First-principles data

MgS₂O₇ (space group P1̄), selenium substituting for sulfur (4-fold site), 1 out of 8 by r²SCAN → substitutional energy 3.4 eV
TaMn₂B₄ (space group Immm), (010) slab, 7.8 Å thick by DFT-LDA → D(E) averaged from about 0.2 eV below to about 0.2 eV above E_F 0.543 states/eV per atom, electron spin polarization in an energy window around E_F -8.87 %, maximum atom-resolved spin moment 2.401 μ_B
Os₃O₆BrCl₅ (space group Fmm2) by rev-vdW-DF2 (remark: doubtful: it relaxed to a cell whose proportions differ from the given one's by over 8%) → D(E) averaged from about 0.4 eV below to about 0.4 eV above E_F 0.665 states/eV per atom, ΔH_mix relative to OsO₂Cl₂ (I4/mmm) and OsO₂Br₂ (I4/mmm) -0.324 meV/atom
Zr4NbC4 (space group I4/m), (001) surface, 9.3 Å film by r2SCAN+SOC → D(E) averaged from about 0.2 eV below to about 0.2 eV above E_F 0.414 states/eV per atom
Cd2SeTe (space group Pmn21), (010) surface, 8.9 Å film by TPSS → calculated lowest direct bandgap 1.488 eV
ScTiSnN (space group P6₃mc), neutral vacant titanium site, relative to the pure elements, supercell of 32 atoms by GGA-PBEsol → E_f 2.7 eV
MgHg2STeSe (space group P1) by GGA-PBEsol → volume per atom 28 A^3/atom
Rb₂CoF₄ (space group I4/mmm), (001) slab, 20.5 Å thick by GGA-PBEsol → calculated energy gap 0.0 eV